{"formula": "hexagonal ZrB2", "sg": "P6/mmm", "case": "AlB2-type structure, in shear on (10-10) along [-12-10], other stresses relaxed", "xc": "r²SCAN", "bond length d of the most stretched B–B pair at a shear strain of 0% [Å]": 1.829, "bond length d of the most stretched B–B pair at a shear strain of 1.4% [Å]": 1.843, "bond length d of the most stretched B–B pair at a shear strain of 3.5% [Å]": 1.865, "bond length d of the most stretched B–B pair at a shear strain of 7% [Å]": 1.906, "bond length d of the most stretched B–B pair at a shear strain of 10.5% [Å]": 1.954, "bond length d of the most stretched B–B pair at a shear strain of 14% [Å]": 2.018}